Calculated properties

Calculations on a film, in (111) orientation, of Ti3Ga (roughly 9 Å in thickness, outermost Ga sites occupied by Au) with DFT-PBEsol yield a net moment of 0.14 μB per atom.